- interstitial O in a-InGaZnO4 at a reduced density of 4.75 g/cm³, site forming a peroxide in charge state 0, one O bonded to Zn (1.92 Å) and In (2.20 Å), the other to two In (2.14 and 2.31 Å): DD-PBE0 (remark: a learned potential made the glass; not checked against measurements, and a related check on crystals missed; one site in one model; includes a lasting rearrangement of the glass) (0/2-) CTL below the CBM 1.33 eV, (0/2-) CTL above the VBM 2.99 eV